Computed values

PBEsol gives MgO [Fm-3m] (+0.8% uniaxial strain along [001]) a density ρ of 3.573 g/cm³, an avg. NN distance r_NN of 2.101 angstrom, a smallest first-neighbour distance of oxygen of 2.101 angstrom, a longest O bond length in the first coordination shell of 2.122 angstrom and an average lateral strain of -0.184 %. As measured, unstrained MgO (magnesia, Fm-3m) has a density of 3.58 g/cm³.
PBEsol gives zinc selenide [P6₃/mmc] a density ρ of 6.493 g/cm³, an avg. NN distance r_NN of 2.643 angstrom, a unit-cell parameter a of 3.748 angstrom, a c-axis lattice parameter of 6.068 angstrom and a shortest Zn–X distance (X any atom) of 2.643 angstrom. When ZnSe (cubic, F-43m) is measured, the density is 5.26 g/cm³.
PBEsol predicts that intermetallic TaW₂Nb [Pmmm] has a density ρ of 16.18 g/cm³, an avg. NN distance r_NN of 2.773 angstrom, a unit-cell parameter a of 3.199 angstrom, a b lattice parameter of 4.530 angstrom, a c-axis lattice parameter of 4.545 angstrom and a ⟨d_NN⟩ (Nb site, 8-fold coordination) of 2.776 angstrom.
PBEsol gives Mg2Si [Fm-3m] (-2.25% uniaxial strain along [110]) a density ρ of 2.046 g/cm³, an avg. NN distance r_NN of 2.706 angstrom, a smallest first-neighbour distance of magnesium of 2.706 angstrom, a longest Mg bond length in the first coordination shell of 2.744 angstrom and an average lateral strain of 0.437 %. As measured, unstrained Mg2Si (antifluorite, Fm-3m) has a density of 1.99 g/cm³.
PBEsol gives Cd₄SeS₃ [Cm] a density ρ of 5.058 g/cm³, an avg. NN distance r_NN of 2.540 angstrom, a unit-cell parameter a of 15.40 angstrom, a b lattice parameter of 4.175 angstrom, a c-axis lattice parameter of 7.227 angstrom and a cell angle beta (conventional cell) of 118.0 °.
PBEsol predicts that intermetallic TiRuAl₂ [F-43m] has a density ρ of 5.948 g/cm³, an avg. NN distance r_NN of 2.640 angstrom, a unit-cell parameter a of 6.096 angstrom and a ⟨d_NN⟩ (Ru site, 12-fold coordination) of 2.776 angstrom.
PBEsol gives CsLaS₂ (cesium lanthanum sulfide) [R-3m] a density ρ of 4.425 g/cm³, an avg. NN distance r_NN of 3.041 angstrom, a unit-cell parameter a of 4.284 angstrom, a c-axis lattice parameter of 23.79 angstrom and a ⟨d_NN⟩ (Cs site, 6-fold coordination) of 3.497 angstrom. Measurements on CsLaS2 (R-3m) find a = 4.306, c = 24.08 Å (α-NaFeO2 type, X-ray diffraction).
PBEsol predicts that calcium fluoride [Fm-3m] (ε_[001] = +1.5%, uniaxial) has a density ρ of 3.218 g/cm³, an avg. NN distance r_NN of 2.356 angstrom, a smallest first-neighbour distance of calcium of 2.356 angstrom, a longest Ca bond length in the first coordination shell of 2.356 angstrom and an average lateral strain of -0.330 %. Experiment gives unstrained CaF2 (fluorite, Fm-3m) a density of 3.2 g/cm³ (colorless).